DFT results

ordered Si0.5Ge0.5 [P3m1], +3% biaxial strain in the (11-20) plane, other dimensions held / PBEsol / mean distance to the nearest neighbour 2.430 Å / shortest distance from Si to its first shell of neighbours 2.398 Å / longest distance from Si to its first shell of neighbours 2.469 Å
Sb2Te2S, sheet / PBE / mean distance to the nearest neighbour 2.958 Å / height between the outermost atoms 6.884 Å / lattice constant a 4.175 Å / mean distance from the Sb site to its 6 nearest neighbours 2.962 Å
Ge2SiN4 [P2_1/m], -2.4% biaxial strain in the (010) plane, other dimensions held / PBE / mean distance to the nearest neighbour 1.769 Å / shortest distance from Ge to its first shell of neighbours 1.824 Å / longest distance from Ge to its first shell of neighbours 1.848 Å
ordered MoS0.5Se1.5 [P3m1], +4.5% shear strain between [1-100] and [11-20] / PBE+D3(BJ) / mean distance to the nearest neighbour 2.469 Å / shortest distance from S to its first shell of neighbours 2.395 Å / longest distance from S to its first shell of neighbours 2.429 Å
Mo2NbTi [Imm2], +2.4% biaxial strain in the (001) plane, other dimensions held / PBEsol / mean distance to the nearest neighbour 2.727 Å / shortest distance from Ti to its first shell of neighbours 2.784 Å / longest distance from Ti to its first shell of neighbours 3.232 Å
Sn2CGe [P6_3mc], +2% biaxial strain in the (0001) plane, other dimensions held / PBEsol / mean distance to the nearest neighbour 2.337 Å / shortest distance from C to its first shell of neighbours 2.205 Å / longest distance from C to its first shell of neighbours 2.374 Å
Ti3ScC4 [Cmmm], on the lattice of ScTi3N4 / PBEsol / mean distance to the nearest neighbour 2.108 Å / mean distance from the C site to its 6 nearest neighbours 2.131 Å
ordered Hg0.5Cd0.5O [R3m], on the lattice of HgZnO2 / PBEsol / mean distance to the nearest neighbour 2.048 Å / mean distance from the Cd site to its 4 nearest neighbours 2.075 Å
HgO [F-43m] / PBE+D3(BJ) / mean distance to the nearest neighbour 2.281 Å / lattice constant a 5.268 Å / shortest distance from Hg to another atom 2.281 Å
beta-NaS, +3% biaxial strain in the (11-20) plane, other dimensions held / PBEsol / mean distance to the nearest neighbour 2.534 Å / shortest distance from S to its first shell of neighbours 2.161 Å / longest distance from S to its first shell of neighbours 2.161 Å
ordered CuIn0.5Al0.5S2 [I-4], +2% biaxial strain in the (001) plane, other dimensions held / PBE / mean distance to the nearest neighbour 2.354 Å / shortest distance from Cu to its first shell of neighbours 2.358 Å / longest distance from Cu to its first shell of neighbours 2.382 Å
MoTiSe4 [P-6m2], +2.25% shear strain between [0001] and [11-20] / PBE+D3(BJ) / mean distance to the nearest neighbour 2.536 Å / shortest distance from Ti to its first shell of neighbours 2.531 Å / longest distance from Ti to its first shell of neighbours 2.544 Å